DFT results

1. Kr [Fm-3m, No. 225], pressure: 2 GPa: MS1 (remark: doubtful) direction-averaged hole mass m_h (harmonic mean) 1.551 m_e
2. Al4SiO8 [C2/m, No. 12]: PBEsol direction-averaged hole mass m_h (harmonic mean) 5.489 m_e
3. SnMg6SSe6 [R3m, No. 160]: PBEsol direction-averaged hole mass m_h (harmonic mean) 0.797 m_e
4. Rb2BaSn2Se4 [C2/m]: PBEsol (remark: doubtful) direction-averaged hole mass m_h (harmonic mean) 0.628 m_e
5. Mg2Cd3Se3Te2 [R3m]: PBEsol direction-averaged hole mass m_h (harmonic mean) 0.238 m_e
6. ZrK2F6 [P-62m, No. 189]: mBEEF (remark: doubtful) direction-averaged hole mass m_h (harmonic mean) 8.870 m_e
7. ordered Mg0.5Cd0.25Zn0.25Te [Cm, No. 8]: GLLB-SC direction-averaged hole mass m_h (harmonic mean) 0.436 m_e
8. C22H14N2O2S [C2/c, No. 15], -0.8% isotropic strain within the (100) plane: r²SCAN+D4 (remark: doubtful) direction-averaged hole mass m_h (harmonic mean) 7.767 m_e
9. PtSn2S4Se2 [C2/m, No. 12]: HSE06+D3(BJ) (remark: doubtful) direction-averaged hole mass m_h (harmonic mean) 0.448 m_e
10. C6H18AlCl3N2 [Pnma, No. 62], [100] axis strained uniaxially by -1%: r²SCAN+D3(BJ) (remark: doubtful) direction-averaged hole mass m_h (harmonic mean) 2.997 m_e
11. HfLi2K2S4 [C2/m, No. 12]: SCAN (remark: doubtful) direction-averaged hole mass m_h (harmonic mean) 0.768 m_e
12. HgSrBaP2 [Cmc2_1, No. 36]: LDA direction-averaged hole mass m_h (harmonic mean) 0.245 m_e
13. CrCsTe2 [R3m, No. 160]: SCAN direction-averaged hole mass m_h (harmonic mean) 0.604 m_e, largest on-site spin moment 3.067 Bohr magnetons
14. Zn2CdMg3Se6 [Cm, No. 8]: PBEsol direction-averaged hole mass m_h (harmonic mean) 0.410 m_e
15. ordered In0.6Al0.4P0.6As0.4 [R3m, No. 160], -3.6% biaxial strain parallel to (0001), zero out-of-plane strain: r²SCAN direction-averaged hole mass m_h (harmonic mean) 0.253 m_e, strain-induced change in total energy 37.40 meV per atom, average in-plane stress (σ_xx + σ_yy)/2 (tensile > 0) -7.284 GPa
16. HBr phase III, -1.2% isotropic strain within the (001) plane: r²SCAN+D3(BJ) direction-averaged hole mass m_h (harmonic mean) 1.182 m_e, strain-induced change in total energy 0.355 meV per atom, average in-plane stress (σ_xx + σ_yy)/2 (tensile > 0) -0.148 GPa
17. θ-Al2O3 [C2/m], +2.25% shear strain between [100] and [010]: PBEsol direction-averaged hole mass m_h (harmonic mean) 4.194 m_e, strain-induced change in total energy 1.793 meV per atom, shear stress σ_s 2.707 GPa
18. Nb2MgS4 [Pnnm, No. 58]: PBEsol direction-averaged hole mass m_h (harmonic mean) 0.544 m_e
19. FeN3O3Br [P6_3mc, No. 186], pressure: 2 GPa: r²SCAN+rVV10 (remark: doubtful) direction-averaged hole mass m_h (harmonic mean) 2.492 m_e
20. Al2ScLaO6 [P4/mmm, No. 123], pressure: 9 GPa: r²SCAN direction-averaged hole mass m_h (harmonic mean) 0.844 m_e
21. Nb2NiBa3O9 [P-3m1, No. 164], [11-20] axis strained uniaxially by -1.5%: PBEsol (remark: doubtful) direction-averaged hole mass m_h (harmonic mean) 3.173 m_e
22. Ga2SrO4 [Pnma, No. 62]: r²SCAN (remark: doubtful) direction-averaged hole mass m_h (harmonic mean) 1.441 m_e
23. CaIn2O4 [I4/mmm]: r²SCAN+D3(BJ) direction-averaged hole mass m_h (harmonic mean) 1.591 m_e
24. AlGa4InN6 [P3, No. 143]: r²SCAN direction-averaged hole mass m_h (harmonic mean) 0.464 m_e, median energy of optical transitions 7.925 eV
25. TaIrO4 [P2/c, No. 13]: AM05 direction-averaged hole mass m_h (harmonic mean) 1.593 m_e
26. BI3 [P6_3/m, No. 176], pressure: 2 GPa: LDA (remark: doubtful) direction-averaged hole mass m_h (harmonic mean) 0.615 m_e
27. C22H8NiO6S12 [P2_1/c, No. 14]: HSE06+D3(BJ) (remark: doubtful: the result may have an error that comes from the set-up or the analysis) direction-averaged hole mass m_h (harmonic mean) 1.931 m_e
28. Lu2Si2O7 [C2/m, No. 12]: r²SCAN direction-averaged hole mass m_h (harmonic mean) 2.748 m_e
29. Nb2Ca3O8 [R-3m, No. 166]: HSE06 (remark: doubtful) direction-averaged hole mass m_h (harmonic mean) 1.805 m_e
30. B8P6SbAs [Amm2, No. 38], [001] axis strained uniaxially by -3.6%: GLLB-SC direction-averaged hole mass m_h (harmonic mean) 0.353 m_e
31. CdCu2GeSeS3 [P1, No. 1], 50% unlike-species pairs, P1 ordering: r²SCAN direction-averaged hole mass m_h (harmonic mean) 0.298 m_e, total energy with respect to the Cm configuration with 67% unlike-atom pairs 18.67 meV per atom
32. AlSiO3 [P-31m, No. 162], +1% isotropic strain within the (0001) plane: vdW-DF2 direction-averaged hole mass m_h (harmonic mean) 0.946 m_e, strain-induced change in total energy 2.661 meV per atom, average in-plane stress (σ_xx + σ_yy)/2 (tensile > 0) 3.514 GPa